amorphous SiO2 with 4.1 Si-CH3 per nm², (dimethylamino)trimethylsilane adsorbed, 1.45 nm² cell by r²SCAN+rVV10 (remark: not checked against measurements; one patch of a glass that a learned potential made; the slab may have a lower form) => molecular adsorption energy, E(surface + molecule) − E(surface) − E(molecule) -0.61 eV
bare Ru(0001) surface, pentanenitrile adsorbed, 1.01 nm² cell by rev-vdW-DF2//r²SCAN+rVV10 (remark: this method missed its lab check on desorption) => molecular adsorption energy, E(surface + molecule) − E(surface) − E(molecule) -2.15 eV
chlorinated monoclinic HfO2(-111), with 2.3 terminal Cl and 6.9 bridging Cl per nm², bis(cyclopentadienyl)ruthenium adsorbed, 1.31 nm² cell by rev-vdW-DF2//r²SCAN+rVV10 (remark: not checked against measurements; includes the strain of a crowded layer) => molecular adsorption energy, E(surface + molecule) − E(surface) − E(molecule) -0.45 eV
amorphous Ta2O5 with 4.7 OH per nm², HfCl4 adsorbed on a full inhibitor layer of acetylacetone (enol) (bound by Hacac + OH* → C5H7O2* + H2O; 3.1 per nm²), less one molecule per cell,, 1.27 nm² cell by r²SCAN+rVV10 (remark: not checked against measurements; one patch of a glass that a learned potential made; the slab has a lower form) => molecular adsorption energy, E(surface + molecule) − E(surface) − E(molecule) -2.58 eV
bare Mo(110) surface, tricarbonyl(trimethylenemethane)ruthenium adsorbed, 1.12 nm² cell by RPBE//r²SCAN+rVV10 (remark: not checked against measurements; the adsorbed molecule has a nearly broken bond) => molecular adsorption energy, E(surface + molecule) − E(surface) − E(molecule) -2.61 eV
a-Si3N4 with 4.3 NH2/nm² and 4.3 NH/nm², trichloro(cyclopentadienyl)hafnium adsorbed on a full inhibitor layer of acetylacetone (enol) (bound by Hacac + NH2* → C5H7O2* + NH3; 3.4 per nm²), less one molecule per cell,, 1.16 nm² cell by r²SCAN+rVV10 (remark: not checked against measurements; one patch of a glass that a learned potential made; the slab has a lower form) => molecular adsorption energy, E(surface + molecule) − E(surface) − E(molecule) -1.04 eV
amorphous TiO2 film surface with an areal OH density of 4.1/nm², H2O adsorbed on a full inhibitor layer of butylphosphonic acid (bound by BuPO3H2 + OH* → PC4H10O3* + H2O; 3.4 per nm²), 1.46 nm² cell by optB88-vdW//r²SCAN+rVV10 (remark: r2SCAN+rVV10 missed its lab check on layers' densities and losses; one patch of a glass that a learned potential made) => molecular adsorption energy, E(surface + molecule) − E(surface) − E(molecule) -0.70 eV
bare Cu(111), pentakis(dimethylamido)tantalum adsorbed on a full inhibitor layer of acetic acid (bound by AcOH → C2H3O2* + ½ H2; 6.7 per nm²), less one molecule per cell,, 1.48 nm² cell by optB88-vdW//r²SCAN+rVV10 (remark: not checked against measurements) => molecular adsorption energy, E(surface + molecule) − E(surface) − E(molecule) -1.04 eV